DFT results

cubic diamond (carbon), Na_{C}, charge -1, spin 1, about C2v symmetry, nucleus: C with 4 C at 1.54 to 1.56 Å, 2.56 Å from the atom with the most spin, mean of 2 alike by r2SCAN on HSE06 geometries (remark: in a test radical the isotropic part was over 25% off the all-electron value) → isotropic ¹³C hyperfine coupling a 7.04 MHz, axial ¹³C hyperfine coupling b (A∥ = a + 2b) -0.65 MHz
4H-silicon carbide in P6₃mc, nearest-neighbor Mg_{Si}–P_{Si} pair, 4H polytype, charge 0, spin 1/2, on the quasi-cubic site of Si and the quasi-cubic site of Si, about C1 symmetry, nucleus: C with 4 Si at 1.88 to 1.90 Å, 2.88 Å from the atom with the most spin by DD-PBE0 on HSE06 geometries → isotropic ¹³C hyperfine coupling a 14.6 MHz, axial ¹³C hyperfine coupling b (A∥ = a + 2b) 6.22 MHz, net spin on the atom (in its Voronoi cell) 0.056 electrons